Computed values

Crystal & Space group & Functional & Result \\
\hline
HgNa$_{2}$Te$_{2}$ & Ibam, orthorhombic & r2SCAN + spin-orbit coupling & SOC-corrected r2SCAN band gap 0.65 eV \\
Ba2Ru2P2N & C2/m & r²SCAN & shear modulus 45.6 GPa; Young's modulus (Y) 116 GPa; Poisson's ratio σ 0.27; mass per unit volume 6.40 g/cm^3; bulk modulus of elasticity 82.6 GPa; universal elastic anisotropy (A$_{U}$) 0.52 \\
C$_{30}$H$_{22}$Cl$_{4}$CuN$_{8}$O$_{4}$ & P$\bar{1}$, triclinic & r2SCAN+rVV10 & 3d-projected electron count per Cu site in the occupied bands 9.3; barycentre of the filled part of the Cu 3d band referenced to the valence band edge E$_{v}$ -2.26 eV; 2p-projected electron count per C site in the occupied bands 2.6; barycentre of the filled part of the C 2p band referenced to the valence band edge E$_{v}$ -5.54 eV; 2p-projected electron count per O site in the occupied bands 4.6; barycentre of the filled part of the O 2p band referenced to the valence band edge E$_{v}$ -4.16 eV \\
BePbK$_{2}$Br$_{6}$ & R3, rhombohedral & r2SCAN+rVV10 & ab-plane hole mass 7.2 m0; hole effective mass along c 4.3 m0 \\